* monoclinic magnesium lead mercury telluride (MgPb$_3$Hg$_2$Te$_6$) (No. 5): HSE06 computed E$_g$^dir 1.617 eV
* monoclinic In$_2$PbCl$_2$Br$_2$ (No. 12), +2.4% biaxial strain in (001), no Poisson relaxation: DD-r²SCANH computed E$_g$^dir 3.245 eV